Simulation summary

With r²SCAN+rVV10, we obtain for a surface Ni atom (bonded to 6 Al and 4 Ni, and to Mo of the adsorbate; 0.3 Å below the adsorbate-free surface's top heavy atom) beside intact adsorbed MoO2Cl2 on clean NiAl(110) (coverage 1.08 per nm²) a length of the shortest nickel–aluminum bond of 2.32 Å, a largest bonded Ni–Al distance of 2.66 Å, a length of the shortest nickel–nickel bond of 2.65 Å, a longest Ni–Ni bond of 3.03 Å and a surface–adsorbate Ni–Mo bond length of 2.23 Å.